r²SCAN ΔSCF on r²SCAN+rVV10 geometries predicts that a surface O atom (bonded to 2 Al, and to W of the adsorbate; 0.2 Å above the adsorbate-free surface's top heavy atom) beside reacted WOCl4 (split into Cl2OW (on Al and O) and 2 × Cl (on Al)) on bare α-Al2O3(0001) (coverage 0.73 per nm²) (remark: its lab check passed, but had no case like this; other products may be lower) has a BE(O 1s) relative to E_vac of the surface prior to adsorption (single-line experimental calibration) of 536.91 eV, an oxygen 1s core-electron binding energy shift (ΔCEBE) from the same level in the substrate of 1.57 eV, an O 1s XPS shift due to initial-state effects, measured from the substrate's own peak of 1.94 eV and a final-state contribution to the O 1s core-level shift relative to the substrate peak of -0.37 eV.